## Cd5MgSe4Te2 (space group P3m1)
PET-OMat-S+D3(BJ) (machine-learned potential) results
Voigt–Reuss–Hill shear modulus: 13.22 GPa
isotropic Young's modulus in the Voigt–Reuss–Hill (VRH) scheme: 36.17 GPa
elastic stiffness coefficient c11: 63.78 GPa
elastic stiffness coefficient c12: 38.80 GPa
elastic stiffness coefficient c13: 33.00 GPa
elastic stiffness coefficient c33: 72.11 GPa

## Cu7In (space group Fm-3m)
GFN1-xTB (tight binding) results
Voigt–Reuss–Hill shear modulus: 19.90 GPa
isotropic Young's modulus in the Voigt–Reuss–Hill (VRH) scheme: 55.03 GPa
elastic stiffness coefficient c11: 94.87 GPa
elastic stiffness coefficient c12: 70.14 GPa
elastic stiffness coefficient c44: 27.37 GPa
Poisson's ratio νH in the Hill approximation: 0.383

## PdPt5V4 (space group P4/mmm, #123)
PET-MAD-S 1.6 (machine-learned potential) results
Voigt–Reuss–Hill shear modulus: 105.7 GPa
isotropic Young's modulus in the Voigt–Reuss–Hill (VRH) scheme: 274.1 GPa
elastic stiffness coefficient c11: 410.9 GPa
elastic stiffness coefficient c12: 89.43 GPa
elastic stiffness coefficient c13: 169.4 GPa
elastic stiffness coefficient c33: 338.4 GPa

## RuPt5 (space group C2/m), at 16 GPa
MACE-MPA-0 (machine-learned potential) results
Voigt–Reuss–Hill shear modulus: 114.0 GPa
isotropic Young's modulus in the Voigt–Reuss–Hill (VRH) scheme: 308.5 GPa
Poisson's ratio νH in the Hill approximation: 0.353
longitudinal sound velocity vl (polycrystalline): 4.946 km s⁻¹
polycrystalline transverse sound velocity: 2.359 km s⁻¹
ΘD (elastic): 323.7 K

## InAg2O4 (space group I4_1/a, #88)
MACE-MPA-0 (machine-learned potential) results
Voigt–Reuss–Hill shear modulus: 39.22 GPa
isotropic Young's modulus in the Voigt–Reuss–Hill (VRH) scheme: 106.2 GPa
elastic stiffness coefficient c11: 204.4 GPa
elastic stiffness coefficient c12: 104.0 GPa
elastic stiffness coefficient c13: 78.93 GPa
elastic stiffness coefficient c33: 169.2 GPa

## ordered Si0.5Ge0.5 (space group Pmma, #51)
GGA-PBEsol results
Voigt–Reuss–Hill shear modulus: 56.04 GPa
isotropic Young's modulus in the Voigt–Reuss–Hill (VRH) scheme: 136.6 GPa
Poisson's ratio νH in the Hill approximation: 0.219
empirical Vickers hardness estimate: 8.462 GPa
longitudinal sound velocity vl (polycrystalline): 6.297 km s⁻¹
polycrystalline transverse sound velocity: 3.776 km s⁻¹

## Al8Ni2Co (space group P-1, #2), cell parameters taken from CoNi2Sn8
MACE-MPA-0 (machine-learned potential) results
Voigt–Reuss–Hill shear modulus: 11.53 GPa
isotropic Young's modulus in the Voigt–Reuss–Hill (VRH) scheme: 26.63 GPa
Poisson's ratio νH in the Hill approximation: 0.155
longitudinal sound velocity vl (polycrystalline): 3.248 km s⁻¹
polycrystalline transverse sound velocity: 2.076 km s⁻¹
ΘD (elastic): 241.9 K

## Al4Cu2W3 (space group C2/m, #12)
EAM (force field) results
Voigt–Reuss–Hill shear modulus: 35.16 GPa
isotropic Young's modulus in the Voigt–Reuss–Hill (VRH) scheme: 95.86 GPa
Poisson's ratio νH in the Hill approximation: 0.363
longitudinal sound velocity vl (polycrystalline): 4.280 km s⁻¹
polycrystalline transverse sound velocity: 1.984 km s⁻¹
ΘD (elastic): 262.7 K

## AlPt2Pd2 (space group I4/mmm, #139)
PET-OMat-S (machine-learned potential) results
Voigt–Reuss–Hill shear modulus: 67.00 GPa
isotropic Young's modulus in the Voigt–Reuss–Hill (VRH) scheme: 179.8 GPa
elastic stiffness coefficient c11: 275.8 GPa
elastic stiffness coefficient c12: 129.4 GPa
elastic stiffness coefficient c13: 163.4 GPa
elastic stiffness coefficient c33: 238.3 GPa

## TaNbVO6 (space group P4_2nm, #102)
SevenNet-l3i5 (machine-learned potential) results
remark: not the ground state
Voigt–Reuss–Hill shear modulus: 70.66 GPa
isotropic Young's modulus in the Voigt–Reuss–Hill (VRH) scheme: 188.7 GPa
elastic stiffness coefficient c11: 238.2 GPa
elastic stiffness coefficient c12: 174.1 GPa
elastic stiffness coefficient c13: 140.4 GPa
elastic stiffness coefficient c33: 341.2 GPa

## CuBaTe2 (space group P4/nmm, #129)
PET-MAD-S 1.6 (machine-learned potential) results
Voigt–Reuss–Hill shear modulus: 12.35 GPa
isotropic Young's modulus in the Voigt–Reuss–Hill (VRH) scheme: 33.49 GPa
elastic stiffness coefficient c11: 52.84 GPa
elastic stiffness coefficient c12: 43.58 GPa
elastic stiffness coefficient c13: 23.63 GPa
elastic stiffness coefficient c33: 63.26 GPa

## Al5PAs3Sb (space group Imm2)
GGA-PBEsol results
Voigt–Reuss–Hill shear modulus: 37.74 GPa
isotropic Young's modulus in the Voigt–Reuss–Hill (VRH) scheme: 96.04 GPa
Poisson's ratio νH in the Hill approximation: 0.272
empirical Vickers hardness estimate: 5.699 GPa
longitudinal sound velocity vl (polycrystalline): 5.771 km s⁻¹